Computed values

With r2SCAN+rVV10, we obtain for BaCuBSe₃ (C2/m, no. 12) an energy separation ΔE to the next valence band of 0.01 eV.

With r2SCAN+rVV10, we obtain for BaCuAs (P6̄m2, no. 187) an energy separation ΔE to the next valence band of 0.00 eV.